DFT results

TiMoN2 [P-3m1], (10-10) surface, 7.4 Å film by AM05 => N(E) within ~0.2 eV of E<sub>F</sub> 0.557 states/eV per atom
VTiS<sub>2</sub>, (010) film, about 12 Å thick (on the ordered crystal's own axes), with Hf for the outermost Ti by DFT-PBE => N(E) within ~0.2 eV of E<sub>F</sub> 0.719 states/eV per atom
nickel monoaluminide, (11-20) film, about 8 Å thick ({110} on the underlying cubic axes) by DFT-PBEsol => N(E) within ~0.2 eV of E<sub>F</sub> 0.577 states/eV per atom
tantalum diselenide [P6<sub>3</sub>/mmc], sheet, 2 layers by PBE+D3(BJ) => N(E) within ~0.2 eV of E<sub>F</sub> 0.780 states/eV per atom